First-principles data

[PBEsol on HSE06 geometries] ordered Hf0.5Zr0.5O2 [Pc], Sc at the Hf position, polar orthorhombic phase, Hf and Zr in alternate (001) planes, charge 0, spin 1/2, about C1 symmetry, nucleus: O with 2 Zr at 2.11 to 2.22 Å, 1 Hf at 2.12 Å and 1 Sc at 2.32 Å, 2.77 Å from the atom with the most spin (remark: a lower, rearranged state exists): isotropic ¹⁷O HFCC = -1.15 MHz, axial component of the ¹⁷O hyperfine tensor, (A∥ − A_iso)/2 = -3.73 MHz, ¹⁷O NQCC = -1.42 MHz, site spin magnetisation (Voronoi-cell integration) = 0.022 electrons
[r²SCAN on HSE06 geometries] alpha-Al2O3 [R-3c], F–Ge defect pair (F(O)–Ge(Al)), charge -1, spin 1/2, about C1 symmetry, nucleus: O with 4 Al at 1.87 to 1.98 Å, 2.89 Å from the atom with the most spin (remark: this charge is never the stable one; in a test radical the isotropic part was over 25% off the all-electron value): isotropic ¹⁷O HFCC = -68.4 MHz, axial component of the ¹⁷O hyperfine tensor, (A∥ − A_iso)/2 = -5.93 MHz
[DD-PBE0 on HSE06 geometries] m-HfO2, W–Zr defect pair (W(Hf)–Zr(Hf)), charge +1, spin 1/2, about C1 symmetry, nucleus: O with 1 W at 1.95 Å and 2 Hf at 2.12 to 2.21 Å, 1.95 Å from the atom with the most spin: isotropic ¹⁷O HFCC = 0.33 MHz, axial component of the ¹⁷O hyperfine tensor, (A∥ − A_iso)/2 = -5.74 MHz, ¹⁷O NQCC = -2.80 MHz, site spin magnetisation (Voronoi-cell integration) = 0.036 electrons
[PBEsol on HSE06 geometries] MgO [Fm-3m], Ga on Mg's site next to N on O's site, charge -1, spin 1/2, about C4v symmetry, nucleus: O with 6 Mg at 2.08 to 2.14 Å, 4.91 Å from the atom with the most spin, mean of 4 alike (remark: this charge is never the stable one): isotropic ¹⁷O HFCC = -11.6 MHz, axial component of the ¹⁷O hyperfine tensor, (A∥ − A_iso)/2 = -0.21 MHz, ¹⁷O NQCC = 0.31 MHz, site spin magnetisation (Voronoi-cell integration) = 0.003 electrons
[DD-PBE0 on HSE06 geometries] monoclinic ZrO2 [P21/c], Nb on Zr's site next to interstitial H, charge -1, spin 1/2, about C1 symmetry, nucleus: O with 3 Zr at 2.13 to 2.23 Å and 1 Nb at 2.24 Å, 2.24 Å from the atom with the most spin: isotropic ¹⁷O HFCC = 0.61 MHz, axial component of the ¹⁷O hyperfine tensor, (A∥ − A_iso)/2 = -3.08 MHz, ¹⁷O NQCC = -1.20 MHz, site spin magnetisation (Voronoi-cell integration) = 0.027 electrons
[r²SCAN on HSE06 geometries] cubic Y2O3 [Ia-3], Ge–H defect pair (Ge(Y)–H(i)), charge -1, spin 1/2, on the Y site with 6 O at a mean 2.28 Å, about C1 symmetry, nucleus: O with 1 H at 0.99 Å and 3 Y at 2.28 to 2.38 Å, 3.23 Å from the atom with the most spin (remark: this charge is never the stable one; in a test radical the isotropic part was over 25% off the all-electron value): isotropic ¹⁷O HFCC = -40.0 MHz, axial component of the ¹⁷O hyperfine tensor, (A∥ − A_iso)/2 = -6.76 MHz
[HSE06] hexagonal La2O3 [P-3m1], Sb at the La position, charge -1, spin 1/2, about Cs symmetry, nucleus: O with 1 Sb at 2.16 Å and 3 La at 2.34 to 2.48 Å, 2.16 Å from the atom with the most spin, mean of 2 alike (remark: this charge is never the stable one): isotropic ¹⁷O HFCC = -26.9 MHz, axial component of the ¹⁷O hyperfine tensor, (A∥ − A_iso)/2 = -12.6 MHz, ¹⁷O NQCC = -2.50 MHz, η_EFG = 0.41, site spin magnetisation (Voronoi-cell integration) = 0.092 electrons, site-projected net spin of s character (PAW sphere) = 0.003 electrons
[r²SCAN on HSE06 geometries] tetragonal GeO2, Si–vacancy defect pair (Si(Ge)–V(Ge)), charge -2, spin 1, about C1 symmetry, nucleus: O with 3 Ge at 1.88 to 1.93 Å, 2.48 Å from the atom with the most spin (remark: in a test radical the isotropic part was over 25% off the all-electron value): isotropic ¹⁷O HFCC = -8.78 MHz, axial component of the ¹⁷O hyperfine tensor, (A∥ − A_iso)/2 = -7.60 MHz
[r²SCAN on HSE06 geometries] wurtzite ZnO [P63mc], Ag on Zn's site next to N on O's site, charge +3, spin 1/2, about Cs symmetry, nucleus: O with 3 Zn at 1.93 to 2.02 Å and 1 Ag at 2.00 Å, 3.11 Å from the atom with the most spin, mean of 2 alike (remark: in a test radical the isotropic part was over 25% off the all-electron value): isotropic ¹⁷O HFCC = -0.14 MHz, axial component of the ¹⁷O hyperfine tensor, (A∥ − A_iso)/2 = 3.48 MHz
[PBEsol on HSE06 geometries] β-Ga2O3, C–vacancy defect pair (C(O)–V(O)), charge -1, spin 1/2, on the O site with 3 Ga at a mean 1.91 Å and the O site with 4 Ga at a mean 2.01 Å, about Cs symmetry, nucleus: O with 3 Ga at 1.89 to 1.93 Å, 7.4 Å from the atom with the most spin (remark: this charge is never the stable one): isotropic ¹⁷O HFCC = -4.46 MHz, axial component of the ¹⁷O hyperfine tensor, (A∥ − A_iso)/2 = -0.82 MHz, ¹⁷O NQCC = 5.40 MHz, site spin magnetisation (Voronoi-cell integration) = 0.005 electrons
[DD-PBE0 on HSE06 geometries] quartz (SiO2) [P3221], Ge–S defect pair (Ge(Si)–S(O)), charge +1, spin 1/2, about C1 symmetry, nucleus: O with 1 Si at 1.63 Å and 1 Ge at 1.72 Å, 3.0 Å from the atom with the most spin: isotropic ¹⁷O HFCC = -5.89 MHz, axial component of the ¹⁷O hyperfine tensor, (A∥ − A_iso)/2 = -3.45 MHz, ¹⁷O NQCC = -6.75 MHz, site spin magnetisation (Voronoi-cell integration) = 0.018 electrons